{"compound": "GaAu₂Ca₂", "space_group": "Immm", "method": "r2SCAN", "⟨V_Bader⟩(Ca) [Å³]": 14.5, "⟨V_Bader⟩(Au) [Å³]": 30.9, "⟨V_Bader⟩(Ga) [Å³]": 24.7}
{"compound": "NiMn₄Hf₅", "space_group": "P4/mmm", "method": "r2SCAN", "⟨V_Bader⟩(Hf) [Å³]": 15.4, "⟨V_Bader⟩(Mn) [Å³]": 17.9, "⟨V_Bader⟩(Ni) [Å³]": 17.4}
{"compound": "cerium disilicide", "space_group": "I4₁/amd", "method": "r2SCAN", "⟨V_Bader⟩(Ce) [Å³]": 20.7, "⟨V_Bader⟩(Si) [Å³]": 20.1}
{"compound": "SnCrCsS₄", "space_group": "Pm", "method": "r2SCAN+rVV10", "⟨V_Bader⟩(Cs) [Å³]": 36.6, "⟨V_Bader⟩(Cr) [Å³]": 9.9, "⟨V_Bader⟩(Sn) [Å³]": 14.3, "⟨V_Bader⟩(S) [Å³]": 28.3}
{"compound": "ZnPt₂Mg₈", "space_group": "Immm", "method": "r2SCAN", "⟨V_Bader⟩(Mg) [Å³]": 7.3, "⟨V_Bader⟩(Pt) [Å³]": 51.1, "⟨V_Bader⟩(Zn) [Å³]": 44.3}
{"compound": "potassium thioarsenite", "space_group": "P2₁3", "method": "r2SCAN+rVV10", "⟨V_Bader⟩(K) [Å³]": 21.7, "⟨V_Bader⟩(As) [Å³]": 25.6, "⟨V_Bader⟩(S) [Å³]": 36.7}
{"compound": "Ca6Ag2Al", "space_group": "Immm", "method": "r2SCAN", "⟨V_Bader⟩(Ca) [Å³]": 19.1, "⟨V_Bader⟩(Ag) [Å³]": 51.2, "⟨V_Bader⟩(Al) [Å³]": 62.5}
{"compound": "Ca2Ga7Ge", "space_group": "P-4m2", "method": "r2SCAN", "⟨V_Bader⟩(Ca) [Å³]": 15.1, "⟨V_Bader⟩(Ga) [Å³]": 21.2, "⟨V_Bader⟩(Ge) [Å³]": 23.4}
{"compound": "SrCaSi", "space_group": "P4/nmm", "method": "r2SCAN", "⟨V_Bader⟩(Sr) [Å³]": 24.3, "⟨V_Bader⟩(Ca) [Å³]": 15.8, "⟨V_Bader⟩(Si) [Å³]": 53.9}
{"compound": "ZrFe6Ge6", "space_group": "P6/mmm", "method": "r2SCAN", "⟨V_Bader⟩(Zr) [Å³]": 14.0, "⟨V_Bader⟩(Fe) [Å³]": 11.4, "⟨V_Bader⟩(Ge) [Å³]": 16.4}
{"compound": "CaEu2SbO6", "space_group": "P21/c", "method": "r2SCAN", "⟨V_Bader⟩(Ca) [Å³]": 11.0, "⟨V_Bader⟩(Eu) [Å³]": 16.6, "⟨V_Bader⟩(Sb) [Å³]": 8.8, "⟨V_Bader⟩(O) [Å³]": 14.0}
{"compound": "TbRbS₂", "space_group": "R-3m", "method": "r2SCAN+rVV10", "⟨V_Bader⟩(Rb) [Å³]": 27.1, "⟨V_Bader⟩(Tb) [Å³]": 16.3, "⟨V_Bader⟩(S) [Å³]": 32.6}